First-principles data

S4Sc2Zn (Pnma) by r2SCAN -> modulus of elasticity in shear 38.6 GPa, modulus of elasticity 99.4 GPa, Poisson's ratio ν 0.29, D_calc 3.25 g/cm³, bulk modulus (K) 77.8 GPa, universal anisotropy factor A_U 0.03
AlBa2Ga2 (C2/m) by r2SCAN -> single-crystal elastic constant C44 28.7 GPa, single-crystal elastic constant C55 12.7 GPa, single-crystal elastic constant C66 19.1 GPa, single-crystal elastic constant C15 6.1 GPa, single-crystal elastic constant C25 -1.6 GPa, single-crystal elastic constant C35 6.3 GPa
Ba2Pd2Sn (C2/c) by r2SCAN -> EFG V_zz (Ba) -10.8 ×10²¹ V/m², asymmetry parameter η of the Ba EFG tensor 0.78, modulus of the barium nuclear quadrupole coupling e²Qq/h 61.8 MHz, highest pure quadrupole resonance frequency of barium 33.9 MHz, EFG V_zz (Pd) 13.2 ×10²¹ V/m², asymmetry parameter η of the Pd EFG tensor 0.11
C14H16Ag2F6N6O8S2 (C2/m) by r²SCAN+rVV10 -> F 2p PDOS per atom integrated over occupied states 5.1, occupied F 2p band centre relative to the VBM -7.35 eV